Sc₂GaSi (P2₁/m) | DFT (r2SCAN) | root-mean-square band velocity at EF: 3.85 10⁵ m/s | plasma energy along the a direction: 2.83 eV | b-axis plasma frequency: 5.06 eV | ωp (E ∥ c): 2.41 eV
Ti₃NiAl₂N (Fd-3m) | DFT (r2SCAN) | avg. imaginary dielectric constant from band-to-band transitions (800–2500 nm): 41.6 | ⟨σ_abs⟩/V over the 700–1350 nm band for a small sphere in H₂O: 5.0 μm² per μm³ | ⟨σ_abs⟩/V over the 400–700 nm band for a small sphere in H₂O: 15.9 μm² per μm³
W5Al (Cmmm) | revTPSS | magnetic moment: 0.00 μB/atom
KAuO2 (Pmmm) | r2SCAN+rVV10 | magnetic moment: 0.00 μB/atom
K₂PdAs₂ (Cmcm) | DFT (r2SCAN) | κL along the highest-κ direction at 300 K (r2SCAN, BTE): 1.01 W/m-K
NaSrTa₂O₆F (Imma), (100) surface | DFT (r2SCAN) | specific surface energy: 1.18 J/m2
ScTaB4 (Immm) | DFT (r2SCAN) | bulk modulus B: 260 GPa
SrCaSn (Pnma) | r2SCAN+rVV10 | κL along the highest-κ direction at 300 K (r2SCAN, BTE): 2.42 W/m-K
ZrSn(BO₃)₂ (R-3) | hybrid DFT (HSE06) | ΔHf: -2.52 eV per atom
YAuPb (F-43m) | DFT (r2SCAN) | ΔHf: -0.82 eV per atom
wurtz-stannite Ag₂CdGeS₄, temperature: 600, bands: hse06, carriers: electrons, doping: 19 | strained cells' stresses (r2SCAN) | longitudinal elastic modulus (AMSET input): 80 GPa
Mo₂GaC MAX phase (P6₃/mmc) | DFT (r2SCAN) | shear modulus: 103 GPa | elastic modulus: 263 GPa